## α-cristobalite SiO2(101) with OSiMe3 and OH coverages of 2.4 and 2.4 nm⁻², O atom (bonded to C and Si of the surface; accepting an H bond from O) of reacted atomic O (turned into CH3O (with CH3 from the slab, on Si)), surface coverage 0.61 nm⁻²
PBEsol ΔSCF on r2SCAN+rVV10 geometries results
remark: its lab check passed, but had no case like this; one of several forms of this termination; other products may be lower
core-level O 1s binding energy (from the vacuum level of the adsorbate-free surface, calibrated to one measured line): 537.43 eV
core-level O 1s binding-energy shift (relative to the substrate's own line): 0.21 eV